C2SiW (P6_3mc, No. 186), neutral W-on-Si antisite defect, 32-atom supercell / DFT-PBEsol / density of states within about 0.4 eV of the Fermi level 0.416 states/eV per atom
manganese monosulfide (Fm-3m, No. 225), (001) facet, film 7.4 angstroms in thickness / LDA (VWN) (remark: not the ground state; doubtful: it includes the strain energy of another functional's geometry) / surface energy 0.78 J/m2